Simulation summary

## Au3Ag2Sn [R32, rhombohedral]
HSE06 hybrid DFT results
volume: 18 Å³/atom